Computed values

HSE06//r2SCAN+rVV10 run on Si(111), with one H on each top Si atom, after adsorbing 2.6 HF per nm², removal of one surface atom as SiF3(g), 1.15 nm² cell (remark: not checked against measurements; a rebuilt layer, which a real surface needn't reach; an upper bound) finished: energy of removal at the most favourable site found, using surface ligands where any are needed = 2.95 eV
r2SCAN+rVV10 run on rearranged form of bare monoclinic HfO2(001), after replacing 5.7 O per nm² by 2 Cl each, removal of one surface atom as HfCl4(g), 1.05 nm² cell (remark: not checked against measurements; a rebuilt layer, which a real surface needn't reach; an upper bound) finished: energy of removal at the most favourable site found, using surface ligands where any are needed = 2.98 eV